Calculated properties

compound & symmetry & case & functional & energy relative to the unstrained cell [meV/atom] & mean in-plane stress, positive in tension [GPa] \\
\hline
GaAl3P2Sb2 & P-4m2 & +3% biaxial strain in the (001) plane, other dimensions held & SevenNet-l3i5 (machine-learned potential) & 17.31 & 3.466 \\
Ga4Al2P5As & Cm & +2% biaxial strain in the (001) plane & PET-MAD-S 1.6 (machine-learned potential) & 7.232 & 2.781 \\